Computed values

compound; symmetry; system; functional; remark; atomic magnetic moment of molybdenum [μ_B]
Cu; Fm-3m; Mo impurity on the (111) surface, top-layer Mo_Cu substitution midway between A steps, unreconstructed (557) vicinal with 12.4 Å wide terraces, 1 Mo per 7.6 Å of step; RPBE on rescaled PBEsol geometries; relaxed with another moment than this method's; 1.7